Computed values

Within DFT-r2SCAN, YAlC (Cmcm) is found to have a formation energy of -0.6 eV/atom.

YScO3 (Pnma) (-3% uniaxial strain along [001]) was studied in DFT-r2SCAN, where its volume equals 12 Å³/atom.

BaPbAu2As2 (P-3m1) was studied in SCAN, where its computed band gap equals 0.0 eV.

Within OFR2, Ruddlesden-Popper Ba2ZrO4 (I4/mmm) ([001] axis strained by +3%, remaining dimensions unchanged) is found to have a computed smallest direct gap of 3.383 eV.

WMo2Se4Te2 (P-6m2) was studied in rev-vdW-DF2, where its formation energy equals -0.4 eV/atom.

Within DFT-r2SCAN, PbZn4S3Se2 (C2/m) is found to have a formation energy of -0.6 eV/atom.

Within DFT-HSE06, La2ZrSn2 (Immm) is found to have an elastic Debye temperature of 262.0 K.

Ca5Ga4Ge (P4/mmm) (on the lattice of Ca5Ga4Sn) was studied in HISS+SOC, where its density of states within about 0.2 eV of the Fermi level equals 0.356 states/eV per atom.

Ti4MoIr3 (I4/mmm) (on the lattice of Hf4MoIr3) was studied in DFT-PBEsol, where its bulk modulus equals 111 GPa.

Hf4VCN4 (I4mm) was studied in MS0 (remark: doubtful: the cell isn't fully relaxed), where its density of states within about 0.2 eV of the Fermi level equals 0.370 states/eV per atom and its largest spin moment on one atom equals 0.032 μB.

Within DFT-r2SCAN, perovskite potassium zinc fluoride (Pm-3m) is found to have a mean distance to the nearest neighbour of 2.193 Å, a lattice constant a of 4.050 Å and a mean distance from the Zn site to its 6 nearest neighbours of 2.025 Å. Experiment gives it a = 4.05 Å.

Within WC, Pt2In (Fm-3m) (at 15 GPa) is found to have a density of states within about 0.2 eV of the Fermi level of 0.295 states/eV per atom and a mean Fermi velocity of 9.457 10⁵ m/s.